1. H2O2 on the (111) face of rhodium precovered by N,N′-dimethylacetamidinate at 2.5 per nm², 1.57 nm² cell, Me-amd: N,N'-dimethylacetamidinate: rev-vdW-DF2 length of the O–H bond in the adsorbed state 1.00 Å, O–O bond length in the adsorbate 1.47 Å